Simulation summary

With BEEF-vdW, we obtain for tetragonal Ba4CuAuSb2 (No. 123) a mean electron effective mass of 0.19 m_e. Calculations on C6H2F4O2 (P21/c) (at 0.5 GPa) with r2SCAN+rVV10 yield a mean electron effective mass of 0.60 m_e. With r2SCAN, we obtain for CsGeBiI6 (P-31m) a mean electron effective mass of 0.94 m_e. Calculations on hexagonal Hf2N2Se (No. 194) with mBJ yield a mean electron effective mass of 0.45 m_e. Measurements on CuGaS2 (I-42d) find an electron mass of 0.13 m_e (phase-shift-difference). Calculations on chalcopyrite CuGaS2 with HSE06 yield a mean electron effective mass of 0.20 m_e. Calculations on Lu2CCl2 (P-3m1) (on the lattice of Sc2CCl2) with LDA yield a mean electron effective mass of 0.28 m_e. With vdW-DF2, we obtain for C2H4N2S2 (P21/c) (at 2 GPa) a mean electron effective mass of 1.70 m_e. With r2SCAN+SOC, we obtain for CsLi2Br3 (P-4m2) a mean electron effective mass of 0.36 m_e. With PBEsol, we obtain for cubic Pb2HfTiO6 (No. 225) (remark: doubtful) a mean electron effective mass of 0.77 m_e. Experimentally, Kr (solid, Fm-3m) at ambient pressure has an electron mass of 0.5 m_e (from Wannier series of methyl iodide impurity, impurity absorption spectra). With HSE06+D3, we obtain for hexagonal Kr (No. 194) (external pressure of 1.5 GPa) a mean electron effective mass of 0.42 m_e. Calculations on cubic Y2CdS4 (No. 227) (at the lattice parameters of Sc2CdS4) with r2SCAN yield a mean electron effective mass of 0.26 m_e. Calculations on tetragonal CsNa2AsO4 (No. 121) with r2SCAN yield a mean electron effective mass of 0.43 m_e. Calculations on trigonal MgV2O6 (No. 162) with r2SCAN (remark: doubtful) yield a mean electron effective mass of 3.74 m_e. With r2SCAN, we obtain for Ge4Sn2Te3Se3 (C2/m) (remark: doubtful: the gap is so narrow that the bands may be inverted) a mean electron effective mass of 0.09 m_e. With HSE06, we obtain for rhombohedral IrAlF6 (No. 148) a mean electron effective mass of 2.35 m_e. With r2SCAN, we obtain for rhombohedral VS2H (No. 160) a mean electron effective mass of 0.93 m_e. With r2SCAN, we obtain for rhombohedral MgBeMn2Te4 (No. 160) (remark: not the ground state) a mean electron effective mass of 2.48 m_e. Calculations on C4H10N4O2 (P-1) (at 4 GPa) with r2SCAN+D3(BJ) (remark: doubtful: the cell isn't fully relaxed) yield a mean electron effective mass of 2.07 m_e. With r2SCAN+D3(BJ), we obtain for monoclinic C16H10ZnN4S4 (No. 5) ((010) plane strained biaxially by +1%) (remark: doubtful: the result may have an error that comes from the set-up or the analysis) a mean electron effective mass of 2.81 m_e. Calculations on Ga4Al4P5As3 (P3m1) with optPBE-vdW yield a mean electron effective mass of 0.18 m_e. Calculations on orthorhombic MgIn2ZrN4 (No. 25) with LDA yield a mean electron effective mass of 0.11 m_e. Calculations on cubic Sr2ZrHfO6 (No. 225) (at the lattice parameters of Sr2ZrTiO6) with HISS yield a mean electron effective mass of 0.45 m_e. Calculations on orthorhombic CS2 (No. 60) (external pressure of 6 GPa) with r2SCAN+D3(BJ) yield a mean electron effective mass of 0.77 m_e. Calculations on 3R-ScCuO2 ((0001) plane strained biaxially by +1.5%) with AM05 yield a mean electron effective mass of 0.72 m_e. With PBEsol, we obtain for Sr4MgO5 (I4/m) (remark: doubtful) a mean electron effective mass of 0.57 m_e. With r2SCAN, we obtain for Cd4TaNbO9 (P3c1) a mean electron effective mass of 0.40 m_e. Calculations on C6H18Si2Po (C2/c) with SG4 yield a mean electron effective mass of 0.52 m_e. With GAM, we obtain for Cs2AuBi (Cmcm) (-1.5% biaxial strain in the (100) plane) a mean electron effective mass of 0.19 m_e. With r2SCAN, we obtain for rhombohedral ordered Sc0.5In0.5N (No. 166) a mean electron effective mass of 0.73 m_e. With LDA, we obtain for monoclinic ZrMoWO8 (No. 8) (external pressure of 6 GPa) a mean electron effective mass of 1.87 m_e. With r2SCAN+rVV10, we obtain for hexagonal NaCaLuH6 (No. 174) ((11-20) plane strained biaxially by -0.8%) (remark: doubtful) a mean electron effective mass of 1.04 m_e. Calculations on cubic SrCu3Si4O12 (No. 204) with r2SCAN (remark: doubtful) yield a mean electron effective mass of 7.45 m_e.